When beta-copper iodide (P-3m1, no. 164) is calculated with r²SCAN+rVV10, the energy of formation is -0.18 eV per atom. In experiments on CuI (marshite, F-43m), the formation enthalpy is -67.8 kJ/mol, or -0.351 eV/atom (298 K).

When CaNi3O6 (C2/m) (compare: mixture) is calculated with PBE, the volume in PBE is 11.89 Å³ per atom, the formation energy in PBE is -1.243 eV per atom and the largest moment on an atom in PBE is 0.84 μB.

When CaZnGe (Pnma, no. 62) is calculated with HSE06, the density is 4.76 g/cm³ and the energy above competing phases is 18 meV/atom.

When Heusler Ni2ZrIn is calculated with PBE, the density is 8.50 g/cm³, the cohesive energy is 4.93 eV/atom and the states at Fermi level is 0.86 per eV per atom.